Computed values

alpha-aluminium oxide (No. 167), Zn–Ge complex (Zn(Al)–Ge(Al)), most stable geometry for each charge state | DD-r2SCAN (remark: not checked against measurements) | lowest eigenvalue of the elastic dipole tensor in charge state 0 (positive for lattice expansion) 8.6 eV | intermediate principal elastic dipole component, charge 0 (sign convention: positive = expansive) 11.0 eV | maximum eigenvalue of the elastic dipole tensor P_ij for q = 0 (positive = expansive) 11.0 eV